Calculated properties

At the r²SCAN level, AlMn3Ti4 (R-3m) shows a calculated band gap of 0.00 eV.
At the r2SCAN+rVV10 level, LaWO5 (P-1) shows a volume of 12.9 Å³ per atom.
According to HSE06, MgCs6Ge6Si2 (Pbca) has a formation energy of -0.18 eV per atom.
At the r2SCAN+rVV10 level, BiBeLi (P6_3mc) shows a formation energy of -0.13 eV per atom.
According to r2SCAN+rVV10, Co3Sn3As4 (Pc) has a volume of 17.8 Å³ per atom.
At the r²SCAN level, a (11-2) slab of Mo4NbZr3N8 (Pm) shows a surface energy of 1.94 J/m².
At the r²SCAN level, GaCu3O3 (P1) shows a lead of parallel spins over the best other order of -34 meV per magnetic atom.
At the HSE06 level, CrBaAs (P4/nmm) shows a calculated band gap of 0.00 eV.